Simulation summary

The (1 0 0) face of Ge4 La3 Ni4 [Immm] (Ge4 La3 Ni4 termination above Ge4 La3 Ni4) was studied in DFT (r2SCAN), where its specific surface energy equals 1.35 J m⁻².